First-principles data

Crystal  Symmetry  Theory  Result
rhombohedral Y2CoSnO6  R3  r2SCAN+U+rVV10  density 5.98 g/cm³; energy above competing phases 75 meV/atom
monoclinic Cd3TeO5  P21  r2SCAN+rVV10  volume 13.7 Å³ per atom
hexagonal Al2W3N6  P63/mcm  HSE06 hybrid DFT  calculated least direct gap 1.62 eV
monoclinic Fe2HfSe4  C2/m  r2SCAN+rVV10  volume 22.8 Å³ per atom